Zn2SnGeO6 (space group R3, No. 146) | GGA-PBE | lattice parameter along the a axis 5.221 Å | lattice constant c 14.11 Å | volumetric mass density 6.253 g/cm³ | avg. NN distance rNN 1.971 Å